First-principles data

Formula  Symmetry  Method  Imaginary part of the interband dielectric function at 0.5 eV  Imaginary part of the interband dielectric function at 0.75 eV  Imaginary part of the interband dielectric function at 1 eV  Imaginary part of the interband dielectric function at 1.25 eV  Imaginary part of the interband dielectric function at 1.5 eV  Imaginary part of the interband dielectric function at 2 eV
Sc3S2  R-3c  r²SCAN  29  30  27  17  20  9.9